MACE-MPA-0 (machine-learned potential) predicts that Hg6Si2O7 (space group C2/m) (+2% biaxial strain in the (010) plane, other dimensions held) has an energy relative to the unstrained cell of 10.69 meV/atom and a mean in-plane stress, positive in tension of 4.436 GPa.
PET-OMat-S (machine-learned potential) predicts that ordered Sc0.5In0.25Al0.25N (space group Pmmm, orthorhombic) (biaxial ε_∥ = -0.75%, (001) plane) has an energy relative to the unstrained cell of 1.704 meV/atom and a mean in-plane stress, positive in tension of -3.285 GPa.
Stillinger-Weber (force field) predicts that ordered CdS0.125Se0.875 (space group Pm, monoclinic) (+4.5% shear, axes [100] and [001]) has an energy relative to the unstrained cell of 5.184 meV/atom and a shear stress of 1.343 GPa.
PET-OMat-S (machine-learned potential) gives Fe3CoNi2 (space group C2/m, monoclinic) (uniaxially strained by +2% along [001]) an energy relative to the unstrained cell of 2.529 meV/atom and a uniaxial stress, positive in tension of 3.371 GPa.
PBEsol predicts that ordered Mg0.5Cd0.25Zn0.25O (space group P3m1, trigonal) (+2.25% shear, axes [1-100] and [0001]) has an energy relative to the unstrained cell of 0.623 meV/atom and a shear stress of 0.682 GPa.
CHGNet 0.3.0 (machine-learned potential) predicts that a two-dimensional (2D) nanosheet of ordered MoSeTe0.5S0.5 (in-plane strain: +1.5%, biaxial) has an energy relative to the unstrained cell of 2.274 meV/atom and a mean in-plane stress, positive in tension of 0.654 N/m.
MACE-MPA-0 (machine-learned potential) predicts that 27R-silicon carbide ((0001) biaxial strain, ε_∥ = +2.4%, ε_⊥ = 0) has an energy relative to the unstrained cell of 21.61 meV/atom and a mean in-plane stress, positive in tension of 13.02 GPa.
PET-OMAD-S (machine-learned potential) gives Hf4Ti2C3N3 (space group Pm, monoclinic) (+4.5% shear, axes [001] and [010]) an energy relative to the unstrained cell of 13.36 meV/atom and a shear stress of 8.531 GPa.